{"compound": "ZnPt₉La₂", "space_group": "Cmmm, No. 65", "method": "r2SCAN", "real dielectric function ε1(633 nm)": -3.6, "imaginary part of the dielectric function at 633 nm": 24}
{"compound": "AlMgAg₂Te₄", "space_group": "I-4, No. 82", "method": "r²SCAN+rVV10", "real dielectric function ε1(633 nm)": 4.8, "imaginary part of the dielectric function at 633 nm": 0.98}
{"compound": "Pa₃N₄Se", "space_group": "P4/mmm, No. 123", "method": "r2SCAN", "real dielectric function ε1(633 nm)": 12, "imaginary part of the dielectric function at 633 nm": 1.1}
{"compound": "Cu₄TeSeS₂", "space_group": "I-4, No. 82", "method": "r2SCAN", "real dielectric function ε1(633 nm)": -5.8, "imaginary part of the dielectric function at 633 nm": 1.7}
{"compound": "ScNbFe4", "space_group": "F-43m", "method": "r2SCAN", "real dielectric function ε1(633 nm)": -1.7, "imaginary part of the dielectric function at 633 nm": 31}
{"compound": "ZrNb2Ge2", "space_group": "P4/mbm", "method": "r2SCAN", "real dielectric function ε1(633 nm)": 3.5, "imaginary part of the dielectric function at 633 nm": 23}
{"compound": "IrRhVMg", "space_group": "F-43m, No. 216", "method": "r2SCAN", "real dielectric function ε1(633 nm)": 3.6, "imaginary part of the dielectric function at 633 nm": 25}
{"compound": "Zn₄Pt₁₅Sb", "space_group": "P4/mmm, No. 123", "method": "r2SCAN", "real dielectric function ε1(633 nm)": -3.8, "imaginary part of the dielectric function at 633 nm": 31}
{"compound": "Cu₁₁Sr₃", "space_group": "Immm, No. 71", "method": "r2SCAN", "real dielectric function ε1(633 nm)": -8.5, "imaginary part of the dielectric function at 633 nm": 11}
{"compound": "ordered BaMg₀.₅Zn₁.₅", "space_group": "Cmcm, No. 63", "method": "r2SCAN", "real dielectric function ε1(633 nm)": -2.9, "imaginary part of the dielectric function at 633 nm": 19}
{"compound": "InRhZr₂", "space_group": "P4/mmm, No. 123", "method": "r2SCAN", "real dielectric function ε1(633 nm)": 2.3, "imaginary part of the dielectric function at 633 nm": 19}
{"compound": "PtIr₃Sc₄", "space_group": "R-3m, No. 166", "method": "r2SCAN", "real dielectric function ε1(633 nm)": -7.3, "imaginary part of the dielectric function at 633 nm": 10}
{"compound": "TaFe4Cu", "space_group": "F-43m", "method": "r2SCAN", "real dielectric function ε1(633 nm)": 0.20, "imaginary part of the dielectric function at 633 nm": 27}
{"compound": "In₅PtLa", "space_group": "P4/mmm, No. 123", "method": "r2SCAN", "real dielectric function ε1(633 nm)": -9.4, "imaginary part of the dielectric function at 633 nm": 26}
{"compound": "SnGaMg₁₄", "space_group": "Amm2, No. 38", "method": "r2SCAN", "real dielectric function ε1(633 nm)": -32, "imaginary part of the dielectric function at 633 nm": 14}
{"compound": "Zr2TeSe2", "space_group": "C2/c", "method": "r2SCAN", "real dielectric function ε1(633 nm)": 4.1, "imaginary part of the dielectric function at 633 nm": 6.5}